ordered Mg$_{0.125}$Zn$_{0.875}$Se [#216], silver replacing magnesium, chemically ordered alloy
functional: r2SCAN meta-GGA
distance from the Ag atom to its nearest neighbour, Se (charge 0): 2.56 Å
displacement of the Ag atom from the lattice site (charge 0): 0.02 Å
distance from the Ag atom to its nearest neighbour, Se (charge -1): 2.59 Å
displacement of the Ag atom from the lattice site (charge -1): 0.02 Å